Computed values

r2SCAN ΔSCF on r2SCAN+rVV10 geometries run on α-cristobalite SiO2(101) with 2.4 OSiMe3 and 2.4 OH per nm², C atom (in C7H6O; bonded to H, O and C, and to C of the surface) of reacted benzaldehyde (turned into C8H9O (with CH3 from the slab, on Si)), coverage 0.61 per nm² (remark: not checked against measurements; one of several forms of this termination; other products may be lower) finished: core-level C 1s binding-energy shift (relative to C bonded to H, O and C in gaseous benzaldehyde) = -1.69 eV, initial-state part of the C 1s shift (relative to C bonded to H, O and C in gaseous benzaldehyde) = -0.75 eV, final-state (screening) part of the C 1s shift (relative to C bonded to H, O and C in gaseous benzaldehyde) = -0.94 eV